ZnIrCoTa (space group F-43m)
functional: r2SCAN
reflectance (450 nm): 50 %
reflectance (550 nm): 49 %
reflectance (633 nm): 48 %
reflectance (650 nm): 48 %